Within PET-OMAD-S (machine-learned potential), V5RuSi2 [P-4m2, No. 115] is found to have a bulk modulus of 207 GPa. Within HSE06, Sr2PdZnN [P4/mmm, No. 123] is found to have a bulk modulus of 54 GPa. HfMo3N4 [Pm-3m, No. 221] was studied in PBEsol, where its bulk modulus equals 336 GPa. Pb6Se5Te [C2/m, No. 12] was studied in PET-OMAD-S (machine-learned potential), where its bulk modulus equals 46 GPa. Within HSE06, Sc2PbSb [R-3m, No. 166] is found to have a bulk modulus of 65 GPa. Within PBEsol, Ti2Rh2CoNi3 [Fmmm] is found to have a bulk modulus of 222 GPa. InAl4Sb5 [Imm2, No. 44] was studied in PET-OMat-S (machine-learned potential), where its bulk modulus equals 45 GPa. LiNbOsGe [F-43m, No. 216] was studied in PBEsol, where its bulk modulus equals 196 GPa. Ni2AuIn [P4/mmm, No. 123] was studied in PBEsol, where its bulk modulus equals 170 GPa. Within rVV10, Hf5InN4 [Pm, No. 6] is found to have a bulk modulus of 159 GPa. Within Stillinger-Weber (force field), Zn5S4Se [R3m] is found to have a bulk modulus of 83 GPa. Within r2SCAN, Au2AgPd3In2 [C222, No. 21] is found to have a bulk modulus of 138 GPa.